Compound  System  Method  Remark  Result
amorphous In-Zn mixed oxide with a molar In-to-Zn ratio of 1:5  Zn atom (bonded to 4 O; 2.49 Å from the defect) at an O vacancy (charge 0; the missing O was bonded to 2 In and 2 Zn; nearest metals In at 1.5 Å, Zn at 2.0 Å, In at 2.5 Å, Zn at 2.5 Å and Zn at 3.3 Å)  LAK on r2SCAN geometries  such values missed their lab check; a learned potential made the glass; includes a lasting rearrangement of the glass  nuclear quadrupole coupling constant C_Q of ⁶⁷Zn 34.9 MHz
amorphous Ga-Zn oxide (Ga:Zn = 2:1)  Zn atom (bonded to 4 O at 1.95 to 2.11 Å), defect-free, quenched sample 5  r²SCAN  such values missed their lab check; a learned potential made the glass  nuclear quadrupole coupling constant C_Q of ⁶⁷Zn 24.9 MHz; η_Q 0.39
amorphous In-Zn oxide (In:Zn = 1:1)  Zn atom (bonded to 4 O at 1.88 to 2.04 Å), defect-free, quenched sample 7  r²SCAN  such values missed their lab check; a learned potential made the glass  nuclear quadrupole coupling constant C_Q of ⁶⁷Zn -19.6 MHz; η_Q 0.76
amorphous In-Zn oxide (In:Zn = 1:3)  Zn atom (bonded to 4 O; 3.39 Å from the defect) at an O vacancy holding one H (charge -1; as H on metal; the missing O was bonded to 2 In and 2 Zn; nearest metals Zn at 1.9 Å, In at 1.9 Å, Zn at 2.1 Å, In at 2.4 Å and Zn at 2.7 Å)  HSE06 on r2SCAN geometries  such values missed their lab check; a learned potential made the glass; it may ionize in a larger cell; metals trap two of the electrons, and in HSE06 such forms are almost never as stable as charge +1  nuclear quadrupole coupling constant C_Q of ⁶⁷Zn 20.8 MHz
amorphous In-Ga-Zn oxide (In:Ga:Zn = 1:3:6)  Zn atom (bonded to 4 O; to 5 O without the defect; 2.52 Å from the defect) at an O vacancy (charge +2; the missing O was bonded to 2 Ga and 1 Zn; nearest metals Ga at 2.0 Å, Zn at 2.5 Å, Zn at 3.1 Å, Ga at 3.2 Å and Zn at 3.4 Å)  r²SCAN  such values missed their lab check; a learned potential made the glass; includes a lasting rearrangement of the glass; the sign means little, as η is near 1  nuclear quadrupole coupling constant C_Q of ⁶⁷Zn -18.0 MHz; η_Q 0.91
amorphous Ga-Zn mixed oxide with a molar Ga-to-Zn ratio of 1:2  Zn atom (bonded to 4 O; 3.43 Å from the defect) at interstitial H (charge +1; as a hydroxyl; nearest metals Zn at 2.2 Å, Ga at 2.5 Å, Zn at 2.5 Å, Zn at 2.9 Å and Ga at 3.0 Å)  r²SCAN  such values missed their lab check; a learned potential made the glass  nuclear quadrupole coupling constant C_Q of ⁶⁷Zn 29.1 MHz; η_Q 0.64
amorphous In-Zn mixed oxide with a molar In-to-Zn ratio of 1:2  Zn atom (bonded to 4 O at 1.87 to 2.09 Å), defect-free, quenched sample 5  HSE06 on r2SCAN geometries  such values missed their lab check; a learned potential made the glass  nuclear quadrupole coupling constant C_Q of ⁶⁷Zn -24.3 MHz
a-InGaZnO (In:Ga:Zn = 2:1:3)  Zn atom (bonded to 4 O; 3.56 Å from the defect) at interstitial H (charge -1; as a hydroxyl; nearest metals Zn at 2.5 Å, Zn at 2.6 Å, In at 2.8 Å, Ga at 3.0 Å and In at 3.2 Å)  r²SCAN  such values missed their lab check; a learned potential made the glass; it may ionize in a larger cell; metals trap two of the electrons, and in HSE06 such forms are almost never as stable as charge +1; includes a lasting rearrangement of the glass; the sign means little, as η is near 1  nuclear quadrupole coupling constant C_Q of ⁶⁷Zn -11.7 MHz; η_Q 0.90